TiC on a 2.5 nm/0.7 nm HfO₂/SiO₂ gate dielectric (3 O-plane N, 4 contact-plane Al); VASP (PBE); threshold voltage -0.0597 V; log10 of the gate leakage -5.27 A/cm²; effective work function 4.16 eV
TiN/HfO₂ (1.8 nm)/SiO₂ (0.78 nm) with 1 Y in the cap plane; our DFT code (LDA); threshold voltage -0.270 V; channel charge 14.8 10¹²/cm²; effective work function 3.94 eV; work of separation 5.35 J/m²
MOS structure with WC gate, 2.3 nm HfO₂ dielectric and 0.5 nm SiO₂ interlayer (1 Y in the capping plane, 3 N in the O plane); drift-diffusion with the PBEsol/HSE06 barrier; threshold voltage 0.366 V
HfN/HfO₂/SiO₂ (t_HfO₂ = 2.2 nm, t_SiO₂ = 0.5 nm, 1 C + 2 N in the O plane); drift-diffusion with the PBEsol/HSE06 barrier; threshold voltage -0.0250 V; channel charge 12.9 10¹²/cm²
MOS structure with MoC gate, 1.8 nm HfO₂ dielectric and 0.4 nm SiO₂ interlayer (2 Al in the capping plane, 1 N in the O plane); our DFT code (r²SCAN); threshold voltage 0.138 V; channel charge 11.8 10¹²/cm²; effective work function 4.33 eV